{"compound": "ZrNbMn2", "space_group": "I41/amd", "system": "spins alternating (001) planes", "method": "DFT-r2SCAN", "remark": "doubtful: it includes the strain energy of another functional's geometry", "energy difference ΔE with respect to the ferromagnetically initialised state [meV per Mn atom]": 9.86}